DFT results

Within transition-state theory on PBEsol with r2SCAN+rVV10's prefactor, a single W adatom on one layer of pseudomorphic Zn on Cu(100) (remark: not checked against measurements; a lower route may have been missed; the adatom is metastable, as it's lower once it enters or rearranges the surface; functionals disagree on its spin; the added element's arrangement is assumed; the prefactor is assumed, and may be tenfold off; only a scale, as the barrier is under 3 kT) is found to have a site-exchange rate per path with a top-layer atom, 250 °C of 1.1e+11 s⁻¹ and a site-exchange rate per path with a top-layer atom, 400 °C of 2.2e+11 s⁻¹.